First-principles data

Crystal & Space group & System & Method & Remark & Result \\
\hline
Ta5Nb5W2 & C2/m, monoclinic & Zr dopant on a Ta site (Zr_Ta) (next to 6 Nb, 6 Ta and 2 W), on 1 of 15 sublattice sites & GGA-PBEsol & - & density of states within about 0.4 eV of the Fermi level 1.135 states/eV per atom \\
GeSi2 & P-4m2 & neutral Si vacancy (site 3 of 5), 48-atom cell & HSE & - & calculated gap between filled and empty levels 0.000 eV \\
bandylite (H4CuBO4Cl) & - & Ge dopant on a B site (Ge_B), on 1 of 4 sublattice sites & PBEsol+SOC & - & net spin moment of the cell 2.994 μB; largest spin moment on one atom 0.536 μB; largest orbital moment on one atom, in size 0.116 μB \\
CrMoCN & P-3m1, trigonal & (11-20) face, 5.5-Å-thick slab & GGA-PBEsol & - & work function 4.3 eV \\
ZrRuSi & Cc, monoclinic & neutral vacancy on the Zr sublattice (V_Zr) (9-fold site), calculated in a cell of 36 atoms & AM05 & - & density of states within about 0.4 eV of the Fermi level 0.436 states/eV per atom \\
In4Sn5 & I4/mmm, tetragonal & Pb dopant on a Sn site (Pb_Sn) (next to 8 In and 4 Sn), on 1 of 15 sublattice sites & r²SCAN & - & substitution energy -0.2 eV \\
Ti4GaGe7 & C2, monoclinic & - & SOGGA & - & density of states within about 0.4 eV of the Fermi level 0.293 states/eV per atom \\
Y6CoSn2 & P31m, trigonal & Al dopant on a Sn site (Al_Sn), on 1 of 6 sublattice sites & r²SCAN & - & substitution energy 1.2 eV \\
TiNi2Cu & Pmmn, orthorhombic & (100) face, 8.3-Å-thick slab & GGA-PBEsol & - & density of states within about 0.2 eV of the Fermi level 0.663 states/eV per atom \\
In2BiTe & Cmcm, orthorhombic & - & r²SCAN & - & lattice constant a 4.674 Å; lattice constant b 18.29 Å; lattice constant c 6.221 Å; density 7.071 g/cm³; mean distance to the nearest neighbour 2.976 Å; shortest distance between two atoms 2.913 Å \\
Ba2CuZn3Sn4 & C222, orthorhombic & Bi dopant on a Sn site (Bi_Sn) (site 1 of 3), on 1 of 12 sublattice sites & GGA-PBEsol & - & substitution energy 0.2 eV \\
MgNbCo2 & Fm-3m, cubic & (110) face, 10.6-Å-thick slab & GGA-PBEsol & - & calculated band gap 0.0 eV \\
MgHfBi & P4/nmm, tetragonal & (100) face, 4.3-Å-thick slab & vdW-DF3-opt1 & doubtful: it includes the strain energy of another functional's geometry & surface energy 1.2 J/m² \\
Zr2TaSe6 & R-3, rhombohedral & 2D sheet, layer count 1 & r²SCAN+rVV10+SOC & - & energy of formation -1.2 eV per atom \\
Zr3IrGa5 & P-62m & (10-10) surface, 17.2 Å film & HSE & - & density of states within about 0.2 eV of the Fermi level 0.233 states/eV per atom \\
Rh4Ni3Ag & P-4m2 & - & r²SCAN & - & density of states within about 0.4 eV of the Fermi level 1.502 states/eV per atom \\
LaFeIn5 & P4/mmm, tetragonal & neutral La antisite on the In site (La_In) (12-fold site), calculated in a cell of 28 atoms & r²SCAN & not the ground state & density of states within about 0.4 eV of the Fermi level 0.528 states/eV per atom; spin polarisation near the Fermi level -22.31 %; net spin moment of the cell 8.05 μB; largest spin moment on one atom 2.365 μB \\
AtCl3 & Cmc21 & - & optB88-vdW & - & energy of formation -0.6 eV per atom \\
PdCo3SiGe3 & Cm, monoclinic & - & HSE & - & density of states within about 0.2 eV of the Fermi level 0.270 states/eV per atom \\
SrCa2Al & P4/mmm, tetragonal & (110) face, 8.0-Å-thick slab & DFT-LDA & - & work function 2.1 eV \\
BaCuSe2 & P4/nmm, tetragonal & (100) face, 9.1-Å-thick slab & MS1 & - & calculated band gap 0.0 eV \\
scheelite-type SrMoO4 & - & - & TASK & - & calculated band gap 4.5 eV \\
YZn3 & Pnma, orthorhombic & (001) face, 14.9-Å-thick slab & r²SCAN & - & work function 3.2 eV \\
Au5Sn & R32 & - & HSE & - & density of states within about 0.4 eV of the Fermi level 0.229 states/eV per atom \\